Computed values

Q: What does r2SCAN give for tetragonal Ca₄Nd₄Cu₃Al₂O₁₆ (I4/mmm)?
A: The shear modulus of elasticity is 89 GPa and the Young's modulus (Y) is 224 GPa.